Calculated properties

- Mg3Pt2Au intermetallic (space group #123): PBEsol+SOC resistivity temperature coefficient α at room temperature 0.35 % per K, specific electrical resistance at 77 K 1.2 uOhm cm, ρ_wire (8 nm, 300 K, best of three axes) 16 uOhm cm, electronic mean free path λ at room temperature weighted by contribution to the current 28 nm, Drude relaxation time at room temperature 23 fs, Wiedemann–Franz electronic thermal conductivity at room temperature 130 W/(m K)
- Zn15Ga intermetallic (space group #187): r²SCAN resistivity temperature coefficient α at room temperature 0.34 % per K, specific electrical resistance at 77 K 2.7 uOhm cm, ρ_wire (8 nm, 300 K, best of three axes) 23 uOhm cm, electronic mean free path λ at room temperature weighted by contribution to the current 9.9 nm, Drude relaxation time at room temperature 6.2 fs, Wiedemann–Franz electronic thermal conductivity at room temperature 59 W/(m K)
- Sc2HfAl9 intermetallic (space group #123): PBEsol+SOC resistivity temperature coefficient α at room temperature 0.40 % per K, specific electrical resistance at 77 K 0.90 uOhm cm, ρ_wire (8 nm, 300 K, best of three axes) 30 uOhm cm, electronic mean free path λ at room temperature weighted by contribution to the current 17 nm, Drude relaxation time at room temperature 18 fs, Wiedemann–Franz electronic thermal conductivity at room temperature 76 W/(m K)
- 1T-nickel ditelluride (space group #164): r²SCAN resistivity temperature coefficient α at room temperature 0.35 % per K, specific electrical resistance at 77 K 5.2 uOhm cm, ρ_wire (8 nm, 300 K, best of three axes) 42 uOhm cm, electronic mean free path λ at room temperature weighted by contribution to the current 6.4 nm, Drude relaxation time at room temperature 8.7 fs, Wiedemann–Franz electronic thermal conductivity at room temperature 28 W/(m K)